Computed values

[DFT-PBEsol] Co5MoSi4 (space group P4/mmm): length of lattice vector a = 2.676 Å, lattice constant c = 15.08 Å, mass density = 7.730 g/cc, nearest-neighbor distance averaged over all atoms = 2.379 Å, average distance d_avg from Mo to the 12 nearest atoms = 2.667 Å